DFT-r2SCAN gives YCuW2O8 (P2/c) a r2SCAN gap without the coupling of 1.13 eV.
DFT-r2SCAN predicts that Tl2AuInBr6 (P1, No. 1) has a r2SCAN gap without the coupling of 2.24 eV.
DFT-r2SCAN predicts that La2ScRhO6 (P21/c, No. 14) has a r2SCAN gap without the coupling of 2.11 eV.
DFT-r2SCAN gives Sr3B2N4 (Immm, No. 71) a r2SCAN gap without the coupling of 1.83 eV.
DFT-r2SCAN gives Sr(BF4)2 (C2/m, No. 12) a r2SCAN gap without the coupling of 9.39 eV.
DFT-r2SCAN predicts that Ga2TeS4 (I4/m, No. 87) has a r2SCAN gap without the coupling of 2.06 eV.
DFT-r2SCAN gives C34H28O2 (P-1) a r2SCAN gap without the coupling of 3.04 eV.
DFT-r2SCAN gives Ba7Hf(BO3)6 (R-3, No. 148) a r2SCAN gap without the coupling of 4.90 eV.
DFT-r2SCAN predicts that LiIn3Cl6 (Fm-3m, No. 225) has a r2SCAN gap without the coupling of 2.96 eV.
DFT-r2SCAN predicts that NbIrSe4 (Pmn21, No. 31) has a r2SCAN gap without the coupling of 0.18 eV.
DFT-r2SCAN predicts that Ra2PoO4 (I4/mmm, No. 139) has a r2SCAN gap without the coupling of 0.60 eV.
DFT-r2SCAN gives Cs3SbS3 (P213, No. 198) a r2SCAN gap without the coupling of 3.01 eV.